Calculated properties

| compound | space group | functional | result |
|---|---|---|---|
| SnSbO₄ | I4₁md, #109 | r²SCAN | ρλ product along the least favorable axis 150 ×10⁻¹⁶ Ω m² |
| MgRu₂Sb₂ | I4/mmm, #139 | r²SCAN | ρλ product along the least favorable axis 22.7 ×10⁻¹⁶ Ω m² |
| LaPd₂Ag | R-3m, #166 | r²SCAN | ρλ product along the least favorable axis 25.5 ×10⁻¹⁶ Ω m² |
| Sc₄Ni₂Rh | R-3m, #166 | r²SCAN | ρλ product along the least favorable axis 18.8 ×10⁻¹⁶ Ω m² |
| Ag₆Au₂In | C2/c, #15 | r²SCAN | ρλ product along the least favorable axis 15.2 ×10⁻¹⁶ Ω m² |
| RhPtCu₃ | C2/m, #12 | r²SCAN | ρλ product along the least favorable axis 15.7 ×10⁻¹⁶ Ω m²; spin polarisation of the current 11 % |
| Rb₃CoAg₂H₉ | R-3m, #166 | r²SCAN | ρλ product along the least favorable axis 170 ×10⁻¹⁶ Ω m²; spin polarisation of the current -57 % |
| Zr6C3O2 | C2/m | r²SCAN | ρλ product along the least favorable axis 28.7 ×10⁻¹⁶ Ω m² |
| TaPd9Al2 | P4/mmm | r²SCAN | ρλ product along the least favorable axis 26.9 ×10⁻¹⁶ Ω m² |
| Hf₃RhN | Cmcm, #63 | r²SCAN | ρλ product along the least favorable axis 39.7 ×10⁻¹⁶ Ω m² |
| CaCuGe₃ | I4mm, #107 | r²SCAN | ρλ product along the least favorable axis 62.3 ×10⁻¹⁶ Ω m² |
| Sc₃VC₃ | Cmcm, #63 | r²SCAN | ρλ product along the least favorable axis 377 ×10⁻¹⁶ Ω m² |
| MnSc3Se6 | R3 | r²SCAN | ρλ product along the least favorable axis 67.2 ×10⁻¹⁶ Ω m²; spin polarisation of the current 100 % |
| Li2Mg2Rh2InGa | P-4m2 | r²SCAN | ρλ product along the least favorable axis 9.87 ×10⁻¹⁶ Ω m² |
| Sc₃Zn₂Ga₃ | Cmcm, #63 | r²SCAN | ρλ product along the least favorable axis 40.6 ×10⁻¹⁶ Ω m²; spin polarisation of the current 5 % |
| YMg₁₁ | I4₁/amd, #141 | r²SCAN | ρλ product along the least favorable axis 27.3 ×10⁻¹⁶ Ω m² |
| Ta₅Nb₇ | Cmmm, #65 | r²SCAN | ρλ product along the least favorable axis 6.78 ×10⁻¹⁶ Ω m² |
| MgIn₈Sn₂ | P4/mmm, #123 | r²SCAN | ρλ product along the least favorable axis 14.8 ×10⁻¹⁶ Ω m² |
| TiNbV | P4/nmm | r²SCAN | ρλ product along the least favorable axis 32.9 ×10⁻¹⁶ Ω m² |
| Ca2CrN2 | C2/m | r²SCAN | ρλ product along the least favorable axis 180 ×10⁻¹⁶ Ω m² |
| CaSnP | P4/nmm, #129 | r2SCAN+rVV10 | ρλ product along the least favorable axis 82.2 ×10⁻¹⁶ Ω m² |
| CaY₄Se₅ | R-3m, #166 | r²SCAN | ρλ product along the least favorable axis 78.0 ×10⁻¹⁶ Ω m² |
| BaAg₂Zn₂ | P-1, #2 | r²SCAN | ρλ product along the least favorable axis 25.8 ×10⁻¹⁶ Ω m² |
| Sc₄Mg₃In₂ | P-3m1, #164 | r²SCAN | ρλ product along the least favorable axis 32.6 ×10⁻¹⁶ Ω m² |
| TaNbWMo3 | P21/m | r²SCAN | ρλ product along the least favorable axis 10.5 ×10⁻¹⁶ Ω m² |
| LaAl6 | P4/nbm | r²SCAN | ρλ product along the least favorable axis 63.2 ×10⁻¹⁶ Ω m² |
| SrCaCuGe₃ | Fmmm, #69 | r²SCAN | ρλ product along the least favorable axis 118 ×10⁻¹⁶ Ω m² |
| La₂RhN₃ | Immm, #71 | r²SCAN | ρλ product along the least favorable axis 85.4 ×10⁻¹⁶ Ω m² |
| TaCo₃Zn₂ | Cmmm, #65 | r²SCAN | ρλ product along the least favorable axis 58.5 ×10⁻¹⁶ Ω m² |
| Ca₂Ni₅Sb₃ | Cmc2₁, #36 | r²SCAN | ρλ product along the least favorable axis 68.0 ×10⁻¹⁶ Ω m² |
| RuPd₈ | I4/mmm, #139 | r²SCAN | ρλ product along the least favorable axis 9.49 ×10⁻¹⁶ Ω m²; spin polarisation of the current 34 % |
| La2Ir3ZnAs4 | P-4m2 | r²SCAN | ρλ product along the least favorable axis 26.5 ×10⁻¹⁶ Ω m² |